{"formula": "Al5Cu3NiCo", "sg": "P4mm", "xc": "HSE06 hybrid DFT", "electronic DOS in a window of about ±0.2 eV centered on the Fermi energy [states/eV per atom]": 0.147, "spin polarization near EF [%]": 8.73, "highest spin moment of any atom [μB]": 1.140}
{"formula": "In2Ba3Ge4", "sg": "C2/m", "xc": "r2SCAN-L", "electronic DOS in a window of about ±0.2 eV centered on the Fermi energy [states/eV per atom]": 0.108}
{"formula": "Nb2Ti2CN3", "sg": "P4/mmm", "case": "(110)-oriented surface, 8.6 Å slab", "xc": "GGA-PBEsol", "electronic DOS in a window of about ±0.2 eV centered on the Fermi energy [states/eV per atom]": 0.465}
{"formula": "CoNi2Cu", "sg": "P4/mmm", "xc": "DFT-LDA", "electronic DOS in a window of about ±0.2 eV centered on the Fermi energy [states/eV per atom]": 0.825, "mean magnitude of the group velocity on the Fermi surface [10⁵ m/s]": 3.343, "spin polarization near EF [%]": -55.48, "highest spin moment of any atom [μB]": 1.558}
{"formula": "Ir6Zr2B", "sg": "Fm-3m", "case": "(111)-oriented surface, 13.9 Å slab", "xc": "HSE06 hybrid DFT", "electronic DOS in a window of about ±0.2 eV centered on the Fermi energy [states/eV per atom]": 0.337}
{"formula": "MoP", "case": "(110) film, about 8 Å thick", "xc": "GGA-PBEsol", "electronic DOS in a window of about ±0.2 eV centered on the Fermi energy [states/eV per atom]": 0.813}
{"formula": "Au2Ba8P", "sg": "C2/m", "case": "(100)-oriented surface, 13.2 Å slab", "xc": "r2SCAN meta-GGA", "electronic DOS in a window of about ±0.2 eV centered on the Fermi energy [states/eV per atom]": 0.855}
{"formula": "SnTiZr", "sg": "P4/nmm", "case": "(101)-oriented surface, 10.6 Å slab", "xc": "HSE12", "electronic DOS in a window of about ±0.2 eV centered on the Fermi energy [states/eV per atom]": 0.563}
{"formula": "Al2LaC2", "sg": "P-3m1", "xc": "vdW-DF3-opt1", "electronic DOS in a window of about ±0.2 eV centered on the Fermi energy [states/eV per atom]": 0.255}
{"formula": "Ga4Ca", "sg": "I4/mmm", "case": "(100)-oriented surface, 10.8 Å slab", "xc": "r2SCAN meta-GGA", "remark": "doubtful", "electronic DOS in a window of about ±0.2 eV centered on the Fermi energy [states/eV per atom]": 0.338}
{"formula": "La4SnSe3", "sg": "I4/mmm", "case": "(100) surface, 15.4 Å film", "xc": "vdW-DF-C09", "electronic DOS in a window of about ±0.2 eV centered on the Fermi energy [states/eV per atom]": 0.478}
{"formula": "GaCu2BaS4", "sg": "I-42m", "case": "(100)-oriented surface, 9.5 Å slab", "xc": "HSE06 hybrid DFT", "remark": "doubtful: the cell's symmetry or starting geometry may have kept it from a lower structure", "electronic DOS in a window of about ±0.2 eV centered on the Fermi energy [states/eV per atom]": 0.450}
{"formula": "MoTi3Si4", "sg": "Cmc21", "case": "(110)-oriented surface, 11.7 Å slab", "xc": "BLYP", "electronic DOS in a window of about ±0.2 eV centered on the Fermi energy [states/eV per atom]": 0.700}
{"formula": "Al7In6", "sg": "R-3m", "case": "(10-11)-oriented surface, 9.5 Å slab", "xc": "HSE06 hybrid DFT", "electronic DOS in a window of about ±0.2 eV centered on the Fermi energy [states/eV per atom]": 0.366}
{"formula": "Ti6CSb2", "sg": "Fm-3m", "case": "(111) surface, 4.8 Å film", "xc": "GGA-PBEsol", "electronic DOS in a window of about ±0.2 eV centered on the Fermi energy [states/eV per atom]": 1.301}
{"formula": "Zn4La", "sg": "Cmcm", "case": "(110)-oriented surface, 10.6 Å slab", "xc": "r2SCAN meta-GGA", "electronic DOS in a window of about ±0.2 eV centered on the Fermi energy [states/eV per atom]": 0.609}
{"formula": "ordered PdGe0.5Si0.5", "sg": "P4mm", "case": "(110)-oriented surface, 14.5 Å slab", "xc": "r2SCAN+rVV10", "electronic DOS in a window of about ±0.2 eV centered on the Fermi energy [states/eV per atom]": 0.226}
{"formula": "ordered CaMg1.5Zn0.5", "sg": "P63/mmc", "case": "(10-10)-oriented surface, 5.3 Å slab", "xc": "r2SCAN meta-GGA", "electronic DOS in a window of about ±0.2 eV centered on the Fermi energy [states/eV per atom]": 0.803}
{"formula": "Sn2Al3RhY3", "sg": "P-62m", "case": "(10-10)-oriented surface, 6.2 Å slab", "xc": "vdW-DF3-opt2", "electronic DOS in a window of about ±0.2 eV centered on the Fermi energy [states/eV per atom]": 0.769}
{"formula": "MoTa", "sg": "P4/nmm", "case": "(100)-oriented surface, 4.8 Å slab", "xc": "HSE12s", "remark": "doubtful", "electronic DOS in a window of about ±0.2 eV centered on the Fermi energy [states/eV per atom]": 0.946}
{"formula": "GaCr4", "sg": "I4/m", "xc": "r2SCAN meta-GGA", "electronic DOS in a window of about ±0.2 eV centered on the Fermi energy [states/eV per atom]": 0.667}
{"formula": "V6Mo2Mn", "sg": "C2/m", "xc": "r2SCAN meta-GGA", "electronic DOS in a window of about ±0.2 eV centered on the Fermi energy [states/eV per atom]": 0.986}
{"formula": "Cu2Ni3Co", "case": "thin (0001)-oriented layer, approximately 12 Å thick", "xc": "HSE06 hybrid DFT", "remark": "doubtful: the run may have ended in a false, metastable or unconverged electronic or spin state", "electronic DOS in a window of about ±0.2 eV centered on the Fermi energy [states/eV per atom]": 0.280, "spin polarization near EF [%]": 4.18, "highest spin moment of any atom [μB]": 2.229}
{"formula": "KAu3Sn3", "sg": "Pmmn", "case": "(010) surface, 11.5 Å film", "xc": "DFT-LDA", "electronic DOS in a window of about ±0.2 eV centered on the Fermi energy [states/eV per atom]": 0.380}